{"compound": "wurtzite AlN", "space_group": "P63mc", "system": "Cr on Al's site, charge +2, spin 1/2, about Cs symmetry, nucleus: Al with 4 N at 1.87 to 1.97 Å, 3.16 Å from the atom with the most spin, mean of 2 alike", "method": "r2SCAN on HSE06 geometries", "²⁷Al CQ [MHz]": 7.59, "spin-up minus spin-down electron count in the atom's Voronoi cell [electrons]": 0.006}
{"compound": "sapphire (Al₂O₃)", "system": "Co replacing Al, charge +1, spin 1/2, about C3 symmetry, nucleus: Al with 6 O at 1.84 to 1.98 Å, 2.8 Å from the atom with the most spin, mean of 3 alike", "method": "PBEsol on HSE06 geometries", "remark": "the sign means little, as η is near 1", "²⁷Al CQ [MHz]": -1.73}